DFT results

PBEsol gives a neutral Va$_\text{Si}$ center (site 2 of 7) in monoclinic W$_3$MoGeSi$_7$ (space group Pm) (relative to the pure elements, supercell of 24 atoms) an E$_f$ of 2.93 eV.

PBEsol gives a neutral Va$_\text{Si}$ center (site 2 of 4) in trigonal TaSi$_4$C$_5$ (space group P3m1) (relative to the pure elements, supercell of 40 atoms) an E$_f$ of 5.45 eV.

r2SCAN gives a neutral Va$_\text{Sn}$ center (next to 1 Si and 3 Sn) in rhombohedral Sn$_2$GeSi (space group R3m) (relative to the pure elements, supercell of 28 atoms) (remark: doubtful: it includes the strain energy of another functional's geometry) an E$_f$ of 1.10 eV.

r²SCAN+SOC gives a neutral Hf$_\text{Ti}$ center (site 1 of 2) in monoclinic HfZrTi$_4$N$_6$ (space group C2/m) (relative to the pure elements, supercell of 24 atoms) (remark: doubtful: it includes the strain energy of another functional's geometry) an E$_f$ of 0.16 eV.

PBEsol gives a neutral S interstitial in CuRh2S4 (space group I41/amd) (28-atom cell, from the pure elements) an E$_f$ of 2.01 eV.

PBE gives a neutral Ge$_\text{Si}$ center (site 2 of 2) in tetragonal GeSi$_5$N$_8$ (space group I$\bar{4}$) (relative to the pure elements, supercell of 28 atoms) (remark: doubtful: it includes the strain energy of another functional's geometry) an E$_f$ of 2.43 eV.

PET-OMat-S (machine-learned potential) predicts that a neutral Va$_\text{Ge}$ center in orthorhombic MgZnGeO$_4$ (space group I2$_1$2$_1$2$_1$) (relative to the pure elements, supercell of 28 atoms) has an E$_f$ of 11.16 eV.

SevenNet-l3i5+D3(BJ) (machine-learned potential) gives a neutral Va$_\text{H}$ center in a sheet of ZnH$_2$O$_2$ (relative to the pure elements, supercell of 35 atoms) an E$_f$ of 2.67 eV.

PBE+D4 predicts that a neutral Al-on-As antisite (next to 3 Al and 1 Ga) in InGaAlAs3 (space group P3m1) (24-atom cell, from the pure elements) (remark: doubtful: the cell isn't fully relaxed) has an E$_f$ of 2.95 eV.

PBE gives a neutral Va$_\text{C}$ center in trigonal Ga$_2$CO (space group P3m1) (relative to the pure elements, supercell of 36 atoms) (remark: doubtful: it includes the strain energy of another functional's geometry) an E$_f$ of -0.48 eV.

PBEsol gives a neutral Pd vacancy in Ag3Pd (space group Pm-3m) (32-atom cell, Ag-rich) (remark: doubtful: it includes the strain energy of another functional's geometry) an E$_f$ of 1.32 eV.

SevenNet-0 (machine-learned potential) gives a neutral Va$_\text{Sc}$ center in rhombohedral MgScGaO$_4$ (space group R3m) (relative to the pure elements, supercell of 28 atoms) an E$_f$ of 12.85 eV.

LAK predicts that a neutral Va$_\text{Sc}$ center in hexagonal ScBiO$_2$S (space group P$\bar{6}$m2) (relative to the pure elements, supercell of 30 atoms) (remark: doubtful: it includes the strain energy of another functional's geometry) has an E$_f$ of 10.56 eV.

PBEsol predicts that a neutral S-on-Mo antisite (next to 6 Se) in W2Mo3S3Se7 (space group Cm) (30-atom cell, from the pure elements) (remark: doubtful: it includes the strain energy of another functional's geometry) has an E$_f$ of 4.65 eV.

PET-MAD-S 1.6 (machine-learned potential) gives a neutral Va$_\text{Ge}$ center in trigonal GeSi$_2$ (space group P$\bar{3}$m1) (in-plane biaxial strain of +1%, (0001) orientation (pseudocubic {111}), 24-atom simulation cell, Si-rich growth conditions) an E$_f$ of 3.78 eV.

r²SCAN+rVV10 predicts that a neutral S$_\text{Ni}$ center in monoclinic NiPS$_3$ (nickel hexathiohypodiphosphate) (space group C2/m) (relative to the pure elements, supercell of 30 atoms) has an E$_f$ of 3.60 eV.

PBE gives a neutral W$_\text{i}$ center in monoclinic LiAlW$_2$O$_8$ (space group P2) (relative to the pure elements, supercell of 24 atoms) an E$_f$ of 2.96 eV.

PBE+D3 gives a neutral H$_\text{i}$ center in rhombohedral Ga$_2$AlInO$_6$ (space group R3) (relative to the pure elements, supercell of 40 atoms) (remark: doubtful: it includes the strain energy of another functional's geometry) an E$_f$ of 2.11 eV.

PET-OMat-S (machine-learned potential) gives a neutral C vacancy (next to 6 Mo) in WMo2C3 (space group P-6m2) (24-atom cell, from the pure elements) an E$_f$ of 2.37 eV.

vdW-DF-cx gives a neutral La$_\text{i}$ center in hexagonal La$_3$AgSiS$_7$ (space group P6$_3$) (relative to the pure elements, supercell of 24 atoms) (remark: doubtful: it includes the strain energy of another functional's geometry) an E$_f$ of 0.59 eV.

SevenNet-l3i5+D3(BJ) (machine-learned potential) predicts that a neutral O$_\text{i}$ center in rock salt NaCl (space group Fm$\bar{3}$m) (Cl-rich case, periodic cell with 32 atoms) has an E$_f$ of 1.21 eV.

PBEsol predicts that a neutral Te$_\text{Se}$ center (3-fold site) in a sheet of GeSb$_2$Se$_2$Te$_2$ (relative to the pure elements, supercell of 28 atoms) (remark: doubtful: it includes the strain energy of another functional's geometry) has an E$_f$ of 0.10 eV.

PBEsol predicts that a neutral Va$_\text{B}$ center in rhombohedral GaBP$_2$ (space group R3m) (relative to the pure elements, supercell of 28 atoms) has an E$_f$ of 0.91 eV.

PBEsol predicts that a neutral Va$_\text{Ru}$ center in CsCl-type TiRu (Ti-rich case, periodic cell with 32 atoms) has an E$_f$ of 1.31 eV.